monoclinic Ba3Sb3Y (space group C2/c) / HSEsol / calculated widest gap near the Fermi level 0.663 eV / calculated gap between filled and empty levels 0.663 eV
Hg2SiTe4 (space group I-42m), (101) surface, 16.7 Å film / hybrid DFT (HSE06) / mean distance to the nearest neighbour 2.592 Å / distance between the film's outermost nuclei 15.57 Å / shortest distance between two atoms 2.469 Å
rhombohedral Se6Tl2Zn3 (space group R3) / DFT-PBEsol / elastic constant C44 14.49 GPa / highest zone-centre vibration of the computed cell 233.2 cm⁻¹ / Poisson's ratio (Hill average) 0.301 / longitudinal speed of sound in a polycrystal 3.244 km/s / transverse speed of sound in a polycrystal 1.732 km/s / elastic Debye temperature 196.1 K
trigonal Al9CoMoNb (space group P312), Al-site Ag (Ag_Al) (site 3 of 4), site fraction 1/27 / mBEEF (remark: doubtful: it includes the strain energy of another functional's geometry) / substitution energy 1.08 eV
orthorhombic Cs2LiO4P (space group Cmc21), neutral H at an interstitial site (H_i), 32 atoms/cell / hybrid DFT (HSE06) (remark: doubtful: the cell's symmetry or starting geometry may have kept it from a lower structure) / calculated widest gap near the Fermi level 5.256 eV / calculated gap between filled and empty levels 0.683 eV / largest spin moment on one atom 0.061 μB
monoclinic CdGe2Na6 (space group C2/m), Cd-site In (In_Cd), site fraction 1/4 / hybrid DFT (HSE06) / density of states within about 0.4 eV of the Fermi level 0.181 states/eV per atom
Co2Pt4AuCu (space group P4mm) / EAM (force field) / shear modulus (Hill average) 51.46 GPa / Young's modulus (Hill average) 142.9 GPa / elastic constant C11 327.4 GPa / elastic constant C12 167.9 GPa / elastic constant C13 195.3 GPa / elastic constant C33 208.5 GPa
tetragonal Hf3Te2 (space group I4/mmm), Hf-site Sc (Sc_Hf) (10-fold site), site fraction 1/15 / r2SCAN+D3(BJ) / lattice constant a 3.686 Å / lattice constant c 18.16 Å / mean distance from the doped site to its 10 nearest neighbours 3.108 Å / change in volume per atom 0.117 %
HfSi2 (space group P21/m) / DFT (r2SCAN) / bulk modulus 134 GPa
hexagonal zirconium monotelluride (space group P-6m2), Te-site I (I_Te), site fraction 1/18 / DFT (LDA) (remark: doubtful: it includes the strain energy of another functional's geometry) / substitution energy 0.80 eV
rhombohedral CHfSZr (space group R3m), (11-20) slab, film thickness 8.4 Å / hybrid DFT (HSE06) / calculated band gap 0.00 eV
orthorhombic AlCaGaZn2 (space group Imm2), (100) slab, film thickness 8.1 Å / vdW-DF-cx / work function 3.52 eV